We ran RPBE//rev-vdW-DF2 on the reaction Ru(hfac)2(CO)2* + O* → Ru(CF3C(O)CC(CF3)O)(hfac)(CO)2* + OH* on Ru(0001) (hfac: hexafluoroacetylacetonate) and found that its activation barrier from the separately adsorbed reactants is 1.65 eV. When the reaction MoCp2Cl2* + H* → MoCp2Cl* + HCl* on Mo(110) is calculated with RPBE//rev-vdW-DF2 (remark: the barrier may be far too high, as the path may not begin at the reactant's lowest pose; probably too high; only an estimate, as no saddle converged), the activation barrier from the separately adsorbed reactants is 2.68 eV.